First-principles data

formula; system; method; remark; initial-state O 1s binding-energy shift (relative to its element's mean in the defect-free film) [eV]; initial-state O 1s binding-energy shift (relative to the same atom without the defect) [eV]
amorphous In-Ga-Zn oxide (In:Ga:Zn = 2:3:1); "O atom (bonded to 2 In, 1 Ga and 1 Zn; 3.59 Å from the defect) at interstitial H (charge -1; as a hydroxyl; nearest metals Ga at 2.6 Å, Ga at 2.6 Å, Ga at 2.8 Å, Ga at 3.4 Å and Zn at 3.4 Å)"; DFT-r2SCAN; "not checked against measurements; a learned potential made the glass; it may ionize in a larger cell; metals trap two of the electrons, and in HSE06 such forms are almost never as stable as charge +1; without the cell's charged background, about 0.2 eV higher per unit of positive charge; with the core hole its sign may differ"; -0.09; 0.06
amorphous In-Ga-Zn oxide (In:Ga:Zn = 5:1:6); "O atom (bonded to 2 In and 1 Zn; 2.71 Å from the defect) at an O vacancy holding one H (charge -1; as H on metal; the missing O was bonded to 2 In and 1 Ga; nearest metals Ga at 1.6 Å, In at 1.7 Å, In at 2.4 Å, Zn at 3.3 Å and Zn at 3.7 Å)"; DFT-r2SCAN; "not checked against measurements; a learned potential made the glass; it may ionize in a larger cell; metals trap two of the electrons, and in HSE06 such forms are almost never as stable as charge +1; without the cell's charged background, about 0.2 eV higher per unit of positive charge; with the core hole its sign may differ"; -0.29; -0.08
amorphous In-Ga-Zn oxide (In:Ga:Zn = 10:1:1); "O atom (bonded to 3 In and 1 Zn; to 4 In without the defect; 3.85 Å from the defect) at an O vacancy holding two H (charge +2; as one H on metal and a hydroxyl; the missing O was bonded to 3 In and 1 Ga; nearest metals Ga at 1.8 Å, In at 2.2 Å, In at 2.5 Å, In at 2.8 Å and In at 3.6 Å)"; DFT-r2SCAN; "not checked against measurements; a learned potential made the glass; includes a lasting rearrangement of the glass; without the cell's charged background, about 0.2 eV higher per unit of positive charge; with the core hole its sign may differ"; 0.09; 0.10
Ga2O3 (amorphous); "O atom (bonded to 3 Ga; 3.23 Å from the defect) at an O vacancy with one H 3.0 Å away (charge -1; as H on metal; the missing O was bonded to 3 Ga; the metals nearest to the vacant site are Ga at 1.0 Å, Ga at 1.8 Å, Ga at 2.5 Å, Ga at 3.0 Å and Ga at 3.2 Å)"; DFT-r2SCAN; "not checked against measurements; a learned potential made the glass; metals trap two of the electrons; includes a lasting rearrangement of the glass; without the cell's charged background, about 0.2 eV higher per unit of positive charge; with the core hole its sign may differ"; -0.17; -0.04
non-crystalline In-Zn oxide of metal composition In:Zn = 2:1; "O atom (bonded to 4 In; to 3 In without the defect; 3.58 Å from the defect) at an O vacancy (charge +2; the missing O was bonded to 2 In and 1 Zn; nearest metals In at 2.1 Å, Zn at 2.4 Å, In at 3.0 Å, Zn at 3.0 Å and In at 3.2 Å)"; DFT-r2SCAN; "not checked against measurements; a learned potential made the glass; includes a lasting rearrangement of the glass; without the cell's charged background, about 0.2 eV higher per unit of positive charge; with the core hole its sign may differ"; 0.53; 0.10
amorphous 1:3:6 indium-gallium-zinc oxide; "O atom (bonded to 3 Ga; 2.90 Å from the defect) at interstitial H (charge +1; as a hydroxyl; nearest metals Ga at 2.4 Å, Ga at 2.5 Å, Zn at 2.6 Å, Zn at 2.7 Å and Ga at 2.9 Å)"; DFT-r2SCAN; "not checked against measurements; a learned potential made the glass; without the cell's charged background, about 0.2 eV higher per unit of positive charge; with the core hole its sign may differ"; 0.70; 0.47
non-crystalline Ga-Zn oxide of metal composition Ga:Zn = 2:1; "O atom (neighbours Ga at 1.85 Å (which has 4 O), Ga at 1.87 Å (4 O), Ga at 1.92 Å (4 O); 3.99 Å from the defect) at an O vacancy (charge +2; the missing O was bonded to 2 Ga and 1 Zn; nearest metals Ga at 2.1 Å, Zn at 2.1 Å, Ga at 2.5 Å, Zn at 2.8 Å and Ga at 3.1 Å)"; DFT-r2SCAN; "not checked against measurements; a learned potential made the glass; includes a lasting rearrangement of the glass; without the cell's charged background, about 0.2 eV higher per unit of positive charge; with the core hole its sign may differ"; 0.42; 0.78
amorphous In-Ga-Zn oxide (In:Ga:Zn = 2:1:1); "O atom (neighbours Zn at 2.03 Å (which has 5 O), In at 2.08 Å (6 O), Zn at 2.08 Å (4 O), In at 2.10 Å (4 O); 3.17 Å from the defect) at an O vacancy holding one H (charge -1; as H on metal; the missing O was bonded to 1 In, 1 Ga and 1 Zn; nearest metals Ga at 1.5 Å, In at 1.9 Å, Zn at 2.4 Å, Ga at 3.4 Å and Ga at 3.6 Å)"; DFT-r2SCAN; "not checked against measurements; a learned potential made the glass; it may ionize in a larger cell; metals trap two of the electrons, and in HSE06 such forms are almost never as stable as charge +1; without the cell's charged background, about 0.2 eV higher per unit of positive charge; with the core hole its sign may differ"; 0.28; 0.39
non-crystalline Ga-Zn oxide of metal composition Ga:Zn = 1:5; "O atom (bonded to 2 Ga and 1 Zn; 3.09 Å from the defect) at interstitial H (charge +1; as a hydroxyl; nearest metals Ga at 2.5 Å, Zn at 2.6 Å, Zn at 2.9 Å, Zn at 2.9 Å and Zn at 3.0 Å)"; DFT-r2SCAN; "not checked against measurements; a learned potential made the glass; without the cell's charged background, about 0.2 eV higher per unit of positive charge; with the core hole its sign may differ"; 0.27; 0.14
non-crystalline In-Zn oxide of metal composition In:Zn = 1:3; "O atom (bonded to 1 In and 3 Zn; 2.52 Å from the defect) at interstitial H (charge -1; as a hydroxyl; nearest metals Zn at 2.3 Å, Zn at 2.4 Å, Zn at 2.5 Å, Zn at 2.5 Å and Zn at 2.5 Å)"; DFT-r2SCAN; "not checked against measurements; a learned potential made the glass; it may ionize in a larger cell; metals trap two of the electrons, and in HSE06 such forms are almost never as stable as charge +1; without the cell's charged background, about 0.2 eV higher per unit of positive charge; with the core hole its sign may differ"; -0.02; 0.03
non-crystalline In-Ga oxide of metal composition In:Ga = 1:5; "O atom (bonded to 1 In and 2 Ga; 3.39 Å from the defect) at interstitial H (charge -1; as a hydroxyl; nearest metals Ga at 2.4 Å, Ga at 2.6 Å, Ga at 2.7 Å, Ga at 2.7 Å and Ga at 2.8 Å)"; DFT-r2SCAN; "not checked against measurements; a learned potential made the glass; metals trap two of the electrons, and in HSE06 such forms are almost never as stable as charge +1; without the cell's charged background, about 0.2 eV higher per unit of positive charge; with the core hole its sign may differ"; -0.21; -0.01
amorphous 1:4:1 indium-gallium-zinc oxide; "O atom (bonded to 3 Ga; 1.55 Å from the defect) at interstitial H (charge -1; as a hydroxyl; nearest metals Ga at 2.5 Å, Zn at 2.5 Å, Ga at 2.5 Å, Ga at 2.5 Å and Ga at 2.7 Å)"; DFT-r2SCAN; "not checked against measurements; a learned potential made the glass; metals trap two of the electrons, and in HSE06 such forms are almost never as stable as charge +1; includes a lasting rearrangement of the glass; without the cell's charged background, about 0.2 eV higher per unit of positive charge; with the core hole its sign may differ"; 0.37; 0.12
non-crystalline In-Ga oxide of metal composition In:Ga = 1:1; "O atom (bonded to 1 In and 2 Ga; 3.07 Å from the defect) at an O vacancy (charge +2; the missing O was bonded to 3 In and 1 Ga; nearest metals In at 2.0 Å, In at 2.1 Å, Ga at 2.3 Å, In at 2.5 Å and Ga at 3.3 Å)"; DFT-r2SCAN; "not checked against measurements; a learned potential made the glass; without the cell's charged background, about 0.2 eV higher per unit of positive charge; with the core hole its sign may differ"; -0.13; 0.36
amorphous 1:1:2 indium-gallium-zinc oxide; "O atom (bonded to 1 In, 1 Ga and 1 Zn; 3.34 Å from the defect) at an O vacancy (charge 0; the missing O was bonded to 1 In, 1 Ga and 2 Zn; nearest metals Zn at 1.8 Å, In at 1.9 Å, Zn at 1.9 Å, Ga at 2.5 Å and Zn at 3.4 Å)"; DFT-r2SCAN; "not checked against measurements; a learned potential made the glass; with the core hole its sign may differ"; 0.03; -0.12
amorphous In-Ga-Zn oxide (In:Ga:Zn = 3:1:1); "O atom (bonded to 4 In; 3.31 Å from the defect) at an O vacancy holding one H (charge +1; as H on metal; the missing O was bonded to 4 In; nearest metals In at 2.1 Å, In at 2.2 Å, In at 2.6 Å, In at 2.6 Å and In at 3.7 Å)"; DFT-r2SCAN; "not checked against measurements; a learned potential made the glass; without the cell's charged background, about 0.2 eV higher per unit of positive charge; with the core hole its sign may differ"; -0.23; -0.12
amorphous 5:1:3 indium-gallium-zinc oxide; "O atom (bonded to 2 In and 2 Zn; 3.79 Å from the defect) at an O vacancy with one H 2.4 Å away (charge -1; as H on metal; the missing O was bonded to 2 In, 1 Ga and 1 Zn; the metals nearest to the vacant site are In at 1.5 Å, In at 1.8 Å, Zn at 2.6 Å, Ga at 2.9 Å and Zn at 3.7 Å)"; DFT-r2SCAN; "not checked against measurements; a learned potential made the glass; it may ionize in a larger cell; metals trap two of the electrons, and in HSE06 such forms are almost never as stable as charge +1; without the cell's charged background, about 0.2 eV higher per unit of positive charge; with the core hole its sign may differ"; 0.31; -0.01
amorphous In-Zn oxide (In:Zn = 1:2); "O atom (bonded to 2 In and 2 Zn; 3.58 Å from the defect) at an O vacancy holding one H (charge +1; as H on metal; the missing O was bonded to 1 In and 3 Zn; nearest metals Zn at 1.9 Å, Zn at 2.0 Å, In at 2.3 Å, Zn at 2.6 Å and Zn at 3.4 Å)"; DFT-r2SCAN; "not checked against measurements; a learned potential made the glass; without the cell's charged background, about 0.2 eV higher per unit of positive charge; with the core hole its sign may differ"; 0.62; 0.00
non-crystalline In-Ga oxide of metal composition In:Ga = 2:1; "O atom (bonded to 2 In and 1 Ga; 2.39 Å from the defect) at interstitial H (charge -1; as a hydroxyl; nearest metals Ga at 2.4 Å, In at 2.6 Å, Ga at 2.8 Å, In at 3.0 Å and In at 3.1 Å)"; DFT-r2SCAN; "not checked against measurements; a learned potential made the glass; metals trap two of the electrons, and in HSE06 such forms are almost never as stable as charge +1; without the cell's charged background, about 0.2 eV higher per unit of positive charge; with the core hole its sign may differ"; -0.50; -0.24
non-crystalline In-Ga oxide of metal composition In:Ga = 1:2; "O atom (bonded to 1 In and 2 Ga; 2.48 Å from the defect) at interstitial H (charge -1; as H on metal; nearest metals Ga at 1.6 Å, Ga at 1.8 Å, Ga at 2.9 Å, Ga at 3.1 Å and In at 3.2 Å)"; DFT-r2SCAN; "not checked against measurements; a learned potential made the glass; usually not the lowest form at this charge; includes a lasting rearrangement of the glass; without the cell's charged background, about 0.2 eV higher per unit of positive charge; with the core hole its sign may differ"; -0.73; -0.27
In2O3 (amorphous); "O atom (bonded to 4 In; 3.30 Å from the defect) at interstitial H (charge -1; as H on metal; nearest metals In at 1.9 Å, In at 2.0 Å, In at 2.8 Å, In at 3.3 Å and In at 3.6 Å)"; DFT-r2SCAN; "not checked against measurements; a learned potential made the glass; usually not the lowest form at this charge; without the cell's charged background, about 0.2 eV higher per unit of positive charge; with the core hole its sign may differ"; -0.48; 0.03
amorphous In-Ga-Zn oxide (In:Ga:Zn = 1:2:1); "O atom (bonded to 1 In, 1 Ga and 2 Zn; 2.36 Å from the defect) at an O vacancy holding one H (charge -1; as H on metal; the missing O was bonded to 1 In, 1 Ga and 1 Zn; nearest metals Ga at 1.6 Å, Zn at 1.7 Å, In at 2.5 Å, Zn at 3.2 Å and Ga at 3.2 Å)"; DFT-r2SCAN; "not checked against measurements; a learned potential made the glass; metals trap two of the electrons, and in HSE06 such forms are almost never as stable as charge +1; without the cell's charged background, about 0.2 eV higher per unit of positive charge; with the core hole its sign may differ"; 0.31; 0.13
amorphous In-Zn oxide (In:Zn = 1:5); "O atom (of a hydroxyl; neighbours Zn at 1.93 Å (which has 4 O), Zn at 1.93 Å (4 O); H at 1.022 Å; 1.02 Å from the defect) at interstitial H (charge -1; as a hydroxyl; nearest metals Zn at 2.4 Å, Zn at 2.6 Å, Zn at 2.7 Å, Zn at 2.9 Å and Zn at 3.0 Å)"; DFT-r2SCAN; "not checked against measurements; a learned potential made the glass; it may ionize in a larger cell; metals trap two of the electrons, and in HSE06 such forms are almost never as stable as charge +1; without the cell's charged background, about 0.2 eV higher per unit of positive charge; with the core hole its sign may differ"; -0.22; 0.26
amorphous Ga-Zn oxide (Ga:Zn = 5:1); "O atom (neighbours Ga at 1.83 Å (which has 4 O), Ga at 1.87 Å (4 O), Zn at 2.04 Å (5 O); 2.43 Å from the defect) at interstitial H (charge -1; as H on metal; nearest metals Ga at 1.5 Å, Zn at 2.2 Å, Ga at 2.7 Å, Ga at 3.0 Å and Ga at 3.3 Å)"; DFT-r2SCAN; "not checked against measurements; a learned potential made the glass; usually not the lowest form at this charge; includes a lasting rearrangement of the glass; without the cell's charged background, about 0.2 eV higher per unit of positive charge; with the core hole its sign may differ"; -0.18; 0.44
amorphous In-Ga-Zn oxide (In:Ga:Zn = 2:1:2); "O atom (bonded to 1 In, 1 Ga and 2 Zn; 3.52 Å from the defect) at interstitial H (charge -1; as a hydroxyl; nearest metals In at 2.6 Å, In at 2.6 Å, Zn at 2.8 Å, In at 2.9 Å and Zn at 3.1 Å)"; DFT-r2SCAN; "not checked against measurements; a learned potential made the glass; it may ionize in a larger cell; metals trap two of the electrons, and in HSE06 such forms are almost never as stable as charge +1; without the cell's charged background, about 0.2 eV higher per unit of positive charge; with the core hole its sign may differ"; -0.12; -0.19